DFT results

- interstitial H near the interface of amorphous ZrO2 on amorphous Al2O3, 1.7 Å into the amorphous Al2O3 from interface 1, bonded to 1 O at charge +1, bonded to 1 Al at charge -1: HSE (remark: one site in one model; a metastable level; the H stays a proton, with its electrons on the stack's own atoms; this method missed its lab check) E_t − E_v (+1/0), a-ZrO2 4.59 eV, E_c − E(+1/0), amorphous ZrO2 0.47 eV, E_t − E_v (+1/0), a-Al2O3 4.59 eV, E_c − E(+1/0), amorphous Al2O3 0.85 eV, E_t − E_v (0/-1), a-ZrO2 3.03 eV, E_c − E(0/-1), amorphous ZrO2 2.03 eV